{"compound": "β-Si3N4(0001) with 6.0 OH/nm² and 6.0 NH/nm²", "system": "reaction Ru(dmbd)(CO)3 → Ru(dmbd)(CO)2* + CO (Ru(dmbd)(CO)3 = tricarbonyl(2,3-dimethylbutadiene)ruthenium), A = 1.50 nm², P = 10 Pa", "method": "transition-state theory on HSE06-D3(BJ)//r²SCAN+rVV10", "remark": "r2SCAN+rVV10 missed its lab check on sticking probabilities; the slab has a lower form; with estimated vibrations", "k_B T² d ln k/dT for the reaction from the adsorbed state at 250 °C [eV]": 1.56, "log10 of the forward rate constant from the adsorbed state (s⁻¹) at 250 °C": -1.6, "lg(k_rev/s⁻¹), T = 250 °C": 10.0, "log10 of the reaction probability at 250 °C": -14.4}
{"compound": "SiOCH, modeled as methylated amorphous SiO2 with 2.8 Si-CH3 and 1.4 OH per nm²", "system": "reaction [CO2]H* + RuO4 → [CO2]ORuO2(OH)* at a full inhibitor layer of HCOOH (bound by HCOOH + OH* → CHO2* + H2O; 1.4 per nm²), less one molecule per cell,, A = 1.45 nm², P = 10 Pa", "method": "transition-state theory on rev-vdW-DF2//r²SCAN+rVV10", "remark": "not checked against measurements; one patch of a glass that a learned potential made; the slab may have a lower form; with estimated vibrations", "k_B T² d ln k/dT for the reaction from the adsorbed state at 250 °C [eV]": 0.66, "log10 of the forward rate constant from the adsorbed state (s⁻¹) at 250 °C": 5.6, "lg(k_rev/s⁻¹), T = 250 °C": -3.5, "log10 of the reaction probability at 250 °C": -6.8}
{"compound": "Ru(0001) surface with a full monolayer of hydrogen adsorbed at fcc sites", "system": "reaction HfCp(NMe2)3 → C11H22HfN3* + H* (by C-H scission; HfCp(NMe2)3 = (cyclopentadienyl)tris(dimethylamido)hafnium), A = 1.01 nm², P = 10 Pa", "method": "transition-state theory on rev-vdW-DF2//r²SCAN+rVV10", "remark": "this method missed its lab check on sticking probabilities; a lower, reacted state exists; another reaction may be faster", "k_B T² d ln k/dT for the reaction from the adsorbed state at 250 °C [eV]": 1.10, "log10 of the forward rate constant from the adsorbed state (s⁻¹) at 250 °C": 2.7, "lg(k_rev/s⁻¹), T = 250 °C": 10.8, "log10 of the reaction probability at 250 °C": -9.1}